{"compound": "gaseous AlH3(PH3)⁺", "system": "doublet, cation of: trihydrido(phosphine)aluminium", "method": "ωB97X-D3(BJ)", "max. bond angle H-Al-P [degrees]": 119}